Crystal  Space group  Case  Theory  Result
MnHf2Si2  No. 127  -  r²SCAN  calculated bandgap energy 0.00 eV
Rb2PtC4N4  No. 14  (1 0 -1) surface plane  r2SCAN+rVV10  surface energy γ 0.24 J m-2
Ir2Hf3Y  No. 26  -  r²SCAN  bulk modulus K 132 GPa
La9Ni5O19  Fmm2  -  r2SCAN, with faces that a learned potential relaxed and DFT didn't  E_f (5 nm NP, from slabs relaxed by MLIP, not DFT) -2.700 eV/atom